Calculated properties

Calculations on Si: the Si(001) surface with 1 C, 1 Si, 1 Sn and 2 H added, structure bc6720 with PBEsol yield an energy from the start of -2.11 eV.